BiAg3S3 (R3c) by DFT-HSE06 => volume per atom 24 Å³ per atom